DFT results

Compound  Symmetry  Case  Theory  Remark  Result
amorphous Ga-Zn oxide (Ga:Zn = 1:1)  -  O atom (neighbours Ga at 1.89 Å (which has 4 O), Zn at 1.96 Å (3 O), Zn at 1.99 Å (4 O), Zn at 2.31 Å (4 O); 3.2 Å from the defect) at an O vacancy (charge +1; the missing O was bonded to 2 Ga and 1 Zn; nearest metals Zn at 1.9 Å, Ga at 2.1 Å, Ga at 2.3 Å, Ga at 3.2 Å and Zn at 3.2 Å)  DFT (r2SCAN)  a learned potential made the glass; it may ionize in a larger cell; this form is never the stable one in HSE06  local s spin magnetization inside the PAW sphere 0.007 electrons; l = 1 projected spin population in the atom's PAW augmentation sphere 0.027 electrons
Ni3Al  Pm-3m  B migration by the interstitial mechanism, at the highest saddle for diffusion in three dimensions, B next to 4 Ni and 2 Al  DFT (r2SCAN)  run without spin, though r2SCAN would give the crystal moments  net Bader charge of boron -0.41 e; volume of the B atom's Bader basin 8.2 Å3
Hf(NEt2)4 adsorbed on TiN(111), with a full layer of O in the places of the next N  -  coverage 0.68 per nm², intact  rev-vdW-DF2  an idealized termination; a bond of the surface opens  d_min(N_ads-Ti_surf) 2.05 angstrom
gaseous Sn(NMe2)4  -  name: tetrakis(dimethylamido)tin (TDMASn)  ωB97M-V//ωB97X-D3(BJ)  -  root-mean-square radius of the excess electron's orbital at the optimized anion geometry 2.2 angstrom
MnP-type NiSi  Pnma  W migration by the vacancy mechanism, path: the lowest for long-range travel along one line, on Ni's site, paired with a vacancy of Ni  DFT (r2SCAN)  a rival form or path lies close; not checked against measurements  ΔP_min, lowest principal value of the transition-state elastic dipole tensor less the orientational average of the ground-state one (P > 0 for expansion) -17.3 eV; intermediate principal component of the activation elastic dipole, saddle point minus orientation-averaged ground state (positive if it expands the crystal) -3.3 eV; largest principal value of the saddle-point elastic dipole tensor relative to the orientationally averaged ground-state dipole tensor (positive for lattice expansion) 15.8 eV
GaN:Gd (8.33 cat%), layered hexagonal structure with the layers fixed flat  -  on a wurtzite-phase (0001) template at +1% epitaxial strain, single quasirandom Ga44Gd4N48 supercell  HSE06 on r2SCAN+rVV10 geometries  not checked against measurements; 4f levels left out  anion-aligned VBM shift from the wurtzite film 0.35 eV; anion-aligned CBM shift from the wurtzite film 0.20 eV
aqueous conversion of [MnF2(OH)(H2O)3]⁻ (octahedral, sextet) to [MnF2(OH)(H2O)]⁻ (tetrahedral, sextet)  -  reaction balanced with liquid water  ωB97M-V/SMD//B3LYP-D4 with 12 explicit outer waters and a learned potential's vibrations  not checked against measurements; unsure by about 10 kJ/mol  standard free energy change ΔG° at 25 °C 8.0 kJ mol⁻¹
gas-phase dissociative electron attachment e⁻ + Hf(MeCp)2(OMe) → Hf(MeCp)2 + OCH3⁻  -  -  PBE0-D3(BJ)//ωB97X-D3(BJ)  not checked against measurements; a ground state's spin is unsure  thermodynamic threshold energy at 0 K 3.50 eV